DFT results

Within PBE, hexagonal MnNiGe [P63/mmc] is found to have a mean density of states in a window of roughly ±0.2 eV centred on EF of 0.689 states/eV per atom, an electron spin polarization in an energy window around EF of -16.04 % and a highest spin magnetic moment among all atomic sites of 2.773 Bohr magnetons.
Within PBEsol, Y2AlSi2 [C2/m] is found to have a mean density of states in a window of roughly ±0.4 eV centred on EF of 0.432 states/eV per atom.
Within PBE+D3(BJ), Ti2MoReS8 [Pmm2] is found to have a mean density of states in a window of roughly ±0.4 eV centred on EF of 0.435 states/eV per atom.
P_Se (next to 3 Bi and 3 Sb) in a sheet of GeBiSbSe4 (1 in 16) was studied in PBEsol (remark: doubtful: the moment doesn't fit the electron count, so bands are partly filled on this k-mesh), where its total magnetic moment per cell equals 0.773 Bohr magnetons and its highest spin magnetic moment among all atomic sites equals 0.055 Bohr magnetons.
Zr2CN(11-20) [R-3m] (6.5 Å film) was studied in optB88-vdW, where its mean density of states in a window of roughly ±0.2 eV centred on EF equals 0.510 states/eV per atom.
Within PBEsol, the (101) surface of Zr2Si (dizirconium silicide) [I4/mcm] (6.2 Å film) is found to have a mean density of states in a window of roughly ±0.2 eV centred on EF of 1.057 states/eV per atom.
Within LDA+SOC, Ti3MoW2Se12 [P-62m] (remark: doubtful: it includes the strain energy of another functional's geometry) is found to have an E_f of -0.81 eV per atom.
In2AlGaO6 [R3] was studied in r²SCAN (remark: doubtful: it includes the strain energy of another functional's geometry), where its formation energy referenced to the R32 phases of InAlO3 and InGaO3 equals -1.373 meV atom⁻¹.
An ultrathin sheet of ZrSSe [P3m1] (1 layer) was studied in LDA (remark: doubtful), where its EA equals 5.48 eV.
Within MEAM (force field), CaMg [Cmmm] is found to have a mean atomic volume of 30.6 Å³ per atom.
Neutral V_Cd in CdHg3Se4 [P-42m] (under -0.5% of biaxial strain in the (001) plane, 32-atom cell, from the pure elements) was studied in PBEsol, where its defect formation enthalpy ΔHf equals 2.62 eV.
Sr2Pd3AuGe4 [C222] was studied in PBEsol, where its mean atomic volume equals 19.8 Å³ per atom.
Neutral V_Ge in LaCo2Ge [R-3m] (32-atom cell, from the pure elements) was studied in MACE-MPA-0 (machine-learned potential), where its defect formation enthalpy ΔHf equals 2.95 eV.
S_C in LaB4C2 [Amm2] (1 in 8) was studied in PBE, where its mean density of states in a window of roughly ±0.4 eV centred on EF equals 0.137 states/eV per atom.
Within PBE, Zr3ScN4 [Pm-3m] is found to have an a-axis length of 4.575 Å.
L12 Pt3Ga was studied in PBE, where its mean density of states in a window of roughly ±0.4 eV centred on EF equals 0.604 states/eV per atom.